Computed values

Ti5NbC3 in C2/m, gap: HSE06, wavelength: 365, period: 100, width: 30, height: 150
functional: r2SCAN+rVV10, with independent particles
refractive index n of the film at 365 nm: 2.86
optical constant k of the film at 365 nm: 1.92

NaHg12 in Im-3
functional: r²SCAN
density: 11.75 g/cc
signed distance to the hull of all other phases (positive above): -1 meV atom⁻¹
cohesive energy E_c: 0.58 eV per atom
electronic density of states at the Fermi level N(E_F): 0.28 per eV per atom

CuCdGaS3 in Cm
functional: r2SCAN, harmonic
lowest Γ-point optical phonon frequency (r2SCAN, negative if imaginary): 58 cm⁻¹
highest q = 0 phonon frequency from the analytic part of the r2SCAN dynamical matrix: 371 cm⁻¹
lowest cell-doubling phonon frequency (r2SCAN, negative if imaginary): 39 cm⁻¹
most negative vibrational frequency with the r2SCAN meta-GGA (0 if all frequencies are real): 0 cm⁻¹
upper limit of the r2SCAN phonon spectrum: 389 cm⁻¹
average phonon frequency (r2SCAN): 199 cm⁻¹

Mg3Ag3Ga8 in Pm-3m
functional: r²SCAN
atomic volume: 19 Å³/atom